Mn4TiSc [F-43m], ++−− spin pattern; MS-PBEl; density of states within about 0.2 eV of the Fermi level: 0.882 states/eV per atom; largest spin moment on one atom: 1.630 μB
Pd2YGe2 [I4/mmm]; HSE06; density of states within about 0.2 eV of the Fermi level: 0.370 states/eV per atom
δ-Ni2Al3, [1-100], [0001] shear strain component = +2.25%; AM05; density of states within about 0.2 eV of the Fermi level: 0.261 states/eV per atom; energy relative to the unstrained cell: 1.969 meV/atom; shear stress: 2.135 GPa
TiCoAl [P-62m]; PBEsol+SOC; density of states within about 0.2 eV of the Fermi level: 0.546 states/eV per atom; largest spin moment on one atom: 0.260 μB; largest orbital moment on one atom, in size: 0.004 μB
YTi2Ge4 [Immm], on the lattice of YSc2Ge4; r²SCAN; density of states within about 0.2 eV of the Fermi level: 0.615 states/eV per atom
Au3Cd [I4/mmm]; PBEsol; density of states within about 0.2 eV of the Fermi level: 0.289 states/eV per atom; mean Fermi velocity: 12.93 10⁵ m/s
Hf6Sb2As [P-62m]; HISS+SOC; density of states within about 0.2 eV of the Fermi level: 0.588 states/eV per atom
CTe2 (carbon ditelluride) [P-3m1]; r2SCAN+rVV10; density of states within about 0.2 eV of the Fermi level: 0.597 states/eV per atom; mean Fermi velocity: 7.059 10⁵ m/s; energy relative to the Pa-3 structure: 238.4 meV/atom
Pd7Co2 [P-31m]; r²SCAN; density of states within about 0.2 eV of the Fermi level: 0.829 states/eV per atom; spin polarisation near the Fermi level: -60.87 %; largest spin moment on one atom: 2.217 μB
half-Heusler BiNiNd; LDA+U; density of states within about 0.2 eV of the Fermi level: 2.598 states/eV per atom; mean Fermi velocity: 1.097 10⁵ m/s; spin polarisation near the Fermi level: 52.80 %; largest spin moment on one atom: 3.332 μB
In2B2As3Bi [Fmm2]; BEEF-vdW; density of states within about 0.2 eV of the Fermi level: 0.437 states/eV per atom
Ni4Zr3 [I4/mmm]; r²SCAN; density of states within about 0.2 eV of the Fermi level: 0.821 states/eV per atom
Cu3AgRu2 [Amm2], uniaxially strained by +1.5% along [001]; AM05; density of states within about 0.2 eV of the Fermi level: 1.137 states/eV per atom; energy relative to the unstrained cell: 1.461 meV/atom; uniaxial stress, positive in tension: 2.353 GPa
Sc4AgGa2In [R-3m], at 12 GPa; PBEsol; density of states within about 0.2 eV of the Fermi level: 0.852 states/eV per atom
Mo5Hf [Cmmm]; WC; density of states within about 0.2 eV of the Fermi level: 0.479 states/eV per atom
PdCeAs2 [P4/nmm]; PBEsol; density of states within about 0.2 eV of the Fermi level: 0.927 states/eV per atom; shear modulus (Hill average): 52.12 GPa; Young's modulus (Hill average): 134.6 GPa; elastic constant C11: 176.9 GPa; elastic constant C12: 86.24 GPa; elastic constant C13: 72.51 GPa
PtTaS4 [P2/m], fixed VPtS4 cell; r2SCAN+rVV10; density of states within about 0.2 eV of the Fermi level: 0.544 states/eV per atom
Pd3Se4 [C2/m], uniaxially strained by -0.5% along [100]; r²SCAN; density of states within about 0.2 eV of the Fermi level: 0.447 states/eV per atom
Co5Al [P-62m], -2% biaxial strain in the (0001) plane; LDA; density of states within about 0.2 eV of the Fermi level: 1.350 states/eV per atom; spin polarisation near the Fermi level: -57.41 %; largest spin moment on one atom: 1.296 μB; energy relative to the unstrained cell: 14.42 meV/atom; mean in-plane stress, positive in tension: -11.03 GPa
ZnNi2Y2 [Immm], [100], [010] shear strain component = +1.5%; r²SCAN; density of states within about 0.2 eV of the Fermi level: 0.629 states/eV per atom; energy relative to the unstrained cell: 0.669 meV/atom; shear stress: 0.785 GPa
L10 IrNb; LDA; density of states within about 0.2 eV of the Fermi level: 0.822 states/eV per atom; mean Fermi velocity: 6.152 10⁵ m/s
Rh3Pt5 [I-4m2]; LDA; density of states within about 0.2 eV of the Fermi level: 1.840 states/eV per atom
CuGdSi [P6_3/mmc], -4.5% biaxial strain parallel to (10-10); r²SCAN; density of states within about 0.2 eV of the Fermi level: 0.288 states/eV per atom; spin polarisation near the Fermi level: 51.61 %; largest spin moment on one atom: 6.824 μB
Sn3Si2 [Imma]; AM05; density of states within about 0.2 eV of the Fermi level: 0.059 states/eV per atom
AlMg2 [Cmcm]; LDA (remark: doubtful); density of states within about 0.2 eV of the Fermi level: 0.468 states/eV per atom
Sn2Cd2STe3 [P4mm]; PBEsol; density of states within about 0.2 eV of the Fermi level: 0.283 states/eV per atom
GaZnY [P6_3/mmc]; LDA; density of states within about 0.2 eV of the Fermi level: 0.462 states/eV per atom
SnAuSr2 [Amm2]; r2SCAN+SOC; density of states within about 0.2 eV of the Fermi level: 0.648 states/eV per atom; mean Fermi velocity: 3.288 10⁵ m/s
Co3PtCu [R3m], at 2.5 GPa; PBEsol; density of states within about 0.2 eV of the Fermi level: 0.929 states/eV per atom; spin polarisation near the Fermi level: -65.59 %; largest spin moment on one atom: 1.728 μB
Au4Pd3Hf2 [C2/m]; LDA; density of states within about 0.2 eV of the Fermi level: 0.325 states/eV per atom
In2CdSc [P4/mmm], fixed ScZnIn2 cell; optPBE-vdW; density of states within about 0.2 eV of the Fermi level: 0.360 states/eV per atom; mean Fermi velocity: 7.322 10⁵ m/s
Al4Mo3 [I4/mmm], fixed Fe3Al4 cell; LDA; density of states within about 0.2 eV of the Fermi level: 0.644 states/eV per atom